Computed values

[DFT-PBEsol] Al4Pb (space group I4/m, no. 87) (remark: without LO-TO splitting): highest Γ-point phonon frequency = 261 cm⁻¹
[PET-OMat-S (machine-learned potential)] LiIrBi2O6 (space group R3, no. 146), biaxially strained by -2.4% in the (11-20) plane (remark: without LO-TO splitting): highest Γ-point phonon frequency = 614 cm⁻¹
[SevenNet-l3i5 (machine-learned potential)] BaAlCu2 (space group R3m, no. 160) (remark: without LO-TO splitting): highest Γ-point phonon frequency = 275 cm⁻¹
[DFT-PBEsol] cadmium orthosilicate (space group I-42m, no. 121) (remark: without LO-TO splitting): highest Γ-point phonon frequency = 882 cm⁻¹
[HISS] Ru7Co (space group Fm-3m) (remark: without LO-TO splitting): highest Γ-point phonon frequency = 196 cm⁻¹
[DFT-HSE06] Sr2NbO4 (space group I4/mmm, no. 139) (remark: without LO-TO splitting): highest Γ-point phonon frequency = 611 cm⁻¹
[DFT (LDA)] CaSnF6 (space group P312, no. 149) (remark: without LO-TO splitting): highest Γ-point phonon frequency = 597 cm⁻¹
[DFT-HSE06] D022 VPt3 (space group I4/mmm), +3% biaxial strain in the (100) plane, other dimensions held (remark: without LO-TO splitting): highest Γ-point phonon frequency = 187 cm⁻¹
[DFT-HSE06] Li2GaAlSe2S2 (space group C2, no. 5) (remark: without LO-TO splitting): highest Γ-point phonon frequency = 445 cm⁻¹
[PET-OMat-S (machine-learned potential)] CdZr2N (space group R3m, no. 160) (remark: without LO-TO splitting): highest Γ-point phonon frequency = 508 cm⁻¹
[DFT-r2SCAN] CaIn2SnO6 (space group R3), at 3 GPa (remark: without LO-TO splitting): highest Γ-point phonon frequency = 633 cm⁻¹
[HSE12s] CaPd3B (space group P4mm, no. 99), under +4.5% shear between [001] and [110] (remark: without LO-TO splitting): highest Γ-point phonon frequency = 458 cm⁻¹
[SevenNet-0 (machine-learned potential)] Sr2CaRuO6 (space group I4/m) (remark: without LO-TO splitting): highest Γ-point phonon frequency = 698 cm⁻¹
[DFT-HSE06] MgYZn2Hg (space group I-4m2, no. 119) (remark: without LO-TO splitting): highest Γ-point phonon frequency = 241 cm⁻¹
[r²SCAN+D3(BJ)] Ti2TaS5Se (space group P3m1, no. 156), external pressure of 1.5 GPa (remark: without LO-TO splitting): highest Γ-point phonon frequency = 413 cm⁻¹
[PET-MAD-S 1.6 (machine-learned potential)] Ag2ZnGeS4 (space group I-42m) (remark: without LO-TO splitting): highest Γ-point phonon frequency = 359 cm⁻¹
[DFT-PBEsol] MgCd4S2Se3 (space group R3m, no. 160), [0001] axis strained by -4.5%, remaining dimensions unchanged (remark: without LO-TO splitting): highest Γ-point phonon frequency = 321 cm⁻¹
[r²SCAN+D3(BJ)] C2BiO3 (space group C2/m, no. 12), biaxially strained by -2.4% in the (100) plane (remark: without LO-TO splitting): highest Γ-point phonon frequency = 1831 cm⁻¹
[PET-MAD-S 1.6 (machine-learned potential)] CsLi2As (space group R-3m) (remark: without LO-TO splitting): highest Γ-point phonon frequency = 442 cm⁻¹
[DFT-r2SCAN] chalcopyrite magnesium germanium phosphide, under uniaxial strain of +0.8% in the [001] direction (remark: without LO-TO splitting): highest Γ-point phonon frequency = 389 cm⁻¹
[DFT-PBEsol] Mg4ZnSe5 (space group R-3m, no. 166) (remark: without LO-TO splitting): highest Γ-point phonon frequency = 328 cm⁻¹
[AM05] Pb2HgZnS4 (space group P3m1, no. 156) (remark: without LO-TO splitting): highest Γ-point phonon frequency = 302 cm⁻¹
[SevenNet-l3i5 (machine-learned potential)] Sr2Zn3Ge (space group R-3m, no. 166) (remark: doubtful: it relaxed to a cell whose proportions differ from the given one's by over 8%; without LO-TO splitting): highest Γ-point phonon frequency = 143 cm⁻¹
[DFT-PBEsol] Ga2AsSb (space group P-4m2), +0.75% biaxial strain in the (001) plane (remark: without LO-TO splitting): highest Γ-point phonon frequency = 246 cm⁻¹